Fe$_5$Ni, (010)-oriented film, about 15 Å thick ({110} on the underlying cubic axes) by r2SCAN meta-GGA (remark: not the ground state; doubtful: the result may owe much to the strain of another method's geometry) → work function 3.82 eV